Q: What does optPBE-vdW give for Zn substituting for Pd (next to 2 Pd, 6 Ru and 4 Ta) in Ta2Ru3Pd3 (Pmmm) (1 in 12)?
A: The electronic DOS in a window of about ±0.4 eV centered on the Fermi energy is 0.759 states/eV per atom.

Task: estimate the optB88-vdW result for GaHf4In (P4/mcc, #124).
Answer: electronic DOS in a window of about ±0.4 eV centered on the Fermi energy 1.056 states/eV per atom

Task: estimate the PBEsol result for neutral Vac_{Ga} (next to 4 As) in As3Ga3InN (Pm, #6) (32-atom host supercell).
Answer: electronic DOS in a window of about ±0.4 eV centered on the Fermi energy 0.104 states/eV per atom

Q: What does optB88-vdW give for Ti_{Sc} in C2Sc3 (R-3c, #167) (substituted fraction x = 1/18)?
A: The electronic DOS in a window of about ±0.4 eV centered on the Fermi energy is 0.679 states/eV per atom.

Task: estimate the r2SCAN result for neutral Vac_{Fe} in FeGe3Mn4 (P-31m, #162) (32-atom host supercell).
Answer: electronic DOS in a window of about ±0.4 eV centered on the Fermi energy 0.423 states/eV per atom, degree of spin polarisation around EF -18.77 %, cell spin magnetic moment 58.81 Bohr magnetons and maximum local spin moment 3.561 Bohr magnetons

Task: estimate the PBEsol result for Ag8As2Sb (C2/m, #12).
Answer: electronic DOS in a window of about ±0.4 eV centered on the Fermi energy 0.261 states/eV per atom

Q: What does r2SCAN+SOC give for neutral He_{i} in Mg2Pt5Sb (Pbam, #55) (32-atom host supercell)?
A: The electronic DOS in a window of about ±0.4 eV centered on the Fermi energy is 0.339 states/eV per atom.

Task: estimate the HSE12s result for Al_{Sn} (site 2 of 3) in Ir5Sn7 (I4mm, #107) (substituted fraction x = 1/21).
Answer: electronic DOS in a window of about ±0.4 eV centered on the Fermi energy 0.313 states/eV per atom

Task: estimate the HSE12s result for AgAuCuIn3 (C2/m, #12).
Answer: electronic DOS in a window of about ±0.4 eV centered on the Fermi energy 0.290 states/eV per atom

Task: estimate the r2SCAN+rVV10 result for neutral Vac_{Co} (site 2 of 4) in Co4Ir2TaTi (Pmm2, #25) (32-atom host supercell).
Answer: electronic DOS in a window of about ±0.4 eV centered on the Fermi energy 0.710 states/eV per atom, degree of spin polarisation around EF -53.74 %, cell spin magnetic moment 15.75 Bohr magnetons and maximum local spin moment 1.332 Bohr magnetons

Q: What does PBEsol give for neutral Pt_{Cu} (next to 4 Au, 6 Cu and 2 Pt) in Au2Cu3Pt2 (P-1, #2) (28-atom host supercell)?
A: The electronic DOS in a window of about ±0.4 eV centered on the Fermi energy is 0.499 states/eV per atom.

Q: What does r2SCAN+SOC give for Al_{Ga} in Ga6NTi10 (P-31m, #162) (doped with 8.33% aluminum)?
A: The electronic DOS in a window of about ±0.4 eV centered on the Fermi energy is 0.850 states/eV per atom.

Task: estimate the r2SCAN+SOC result for Se substituting for P (next to 4 In) in In2AlN2P (Pm) (1 in 4).
Answer: electronic DOS in a window of about ±0.4 eV centered on the Fermi energy 0.138 states/eV per atom

Task: estimate the MGGAC result for Fe substituting for Co in ScRu2CoGa4 (R-3m) (1 in 4).
Answer: electronic DOS in a window of about ±0.4 eV centered on the Fermi energy 0.446 states/eV per atom

Q: What does r2SCAN+SOC give for P_{C} (site 1 of 3) in C3Ge3Si5Sn (Pmm2, #25) (substituted fraction x = 1/12)?
A: The electronic DOS in a window of about ±0.4 eV centered on the Fermi energy is 0.096 states/eV per atom.

Q: What does HISS give for Cu2Ru3TaTi4 (Cm, #8)?
A: The electronic DOS in a window of about ±0.4 eV centered on the Fermi energy is 0.392 states/eV per atom.

Task: estimate the MS-PBEl result for BaGa4Al3 (P4/mmm).
Answer: electronic DOS in a window of about ±0.4 eV centered on the Fermi energy 0.290 states/eV per atom

Q: What does r2SCAN+SOC give for BiMg14Nb (P-6m2, #187)?
A: The electronic DOS in a window of about ±0.4 eV centered on the Fermi energy is 0.463 states/eV per atom.

Task: estimate the r2SCAN result for neutral Vac_{F} (2-fold site) in CdF6K2Na (I4/m, #87) (30-atom host supercell) (remark: doubtful: the average over energy may be far from the value at the Fermi level itself, and can even change the other way).
Answer: electronic DOS in a window of about ±0.4 eV centered on the Fermi energy 0.477 states/eV per atom

Task: estimate the r2SCAN result for Sb_{Ta} in Si2Ta (P3_212, #153) (substituted fraction x = 1/9).
Answer: electronic DOS in a window of about ±0.4 eV centered on the Fermi energy 0.290 states/eV per atom

Q: What does WC give for Ir2Y (P6_3/mmc, #194)?
A: The electronic DOS in a window of about ±0.4 eV centered on the Fermi energy is 0.608 states/eV per atom.

Q: What does r2SCAN give for neutral Ti_{Al} in Al2C4Nb5Ti (P-3m1, #164) (48-atom host supercell)?
A: The electronic DOS in a window of about ±0.4 eV centered on the Fermi energy is 0.330 states/eV per atom.

Task: estimate the rev-vdW-DF2 result for neutral Vac_{Ti} in GeHfTi (P31m, #157) (27-atom host supercell).
Answer: electronic DOS in a window of about ±0.4 eV centered on the Fermi energy 0.811 states/eV per atom

Q: What does r2SCAN-L give for neutral Ge_{Si} in Ag2CaGeSi (I4mm, #107) (25-atom host supercell)?
A: The electronic DOS in a window of about ±0.4 eV centered on the Fermi energy is 0.314 states/eV per atom.